## Sn2GeSi5 (Cmm2)
GGA-PBEsol results
G_VRH: 44.22 GPa
VRH-averaged elastic modulus E: 110.4 GPa
Poisson's ratio ν_H in the Hill approximation: 0.248
empirical-model Hv: 6.677 GPa
longitudinal acoustic velocity (polycrystalline average): 5.766 km/s
transverse acoustic velocity v_T in polycrystalline form: 3.337 km/s